Computed values

Crystal	Symmetry	Case	Method	Result
rock-salt titanium monocarbide	Fm3̄m	-	PW91	DOS within ~0.2 eV of EF 0.149 states/eV per atom
trigonal WZrN	P3m1	-	DFT (r2SCAN)	DOS within ~0.2 eV of EF 0.319 states/eV per atom; ⟨vF⟩ 6.318 10⁵ m/s; shear modulus (VRH average) 121.7 GPa; E_VRH 313.4 GPa; stiffness matrix element C11 419.7 GPa; stiffness matrix element C12 107.3 GPa
VNbN2	P-6m2	on the lattice of HfNbN2	DFT (r2SCAN)	DOS within ~0.2 eV of EF 0.344 states/eV per atom; ⟨vF⟩ 2.797 10⁵ m/s; ħω_p (directional average) 2.628 eV; Drude plasma frequency for light polarized in the basal plane 2.530 eV; unscreened plasma frequency along c 2.813 eV; mean ρ0 × λ over crystal directions 22.25 10⁻¹⁶ Ω m²
orthorhombic WNb	Cmme	-	revPBE	DOS within ~0.2 eV of EF 0.616 states/eV per atom; ⟨vF⟩ 6.302 10⁵ m/s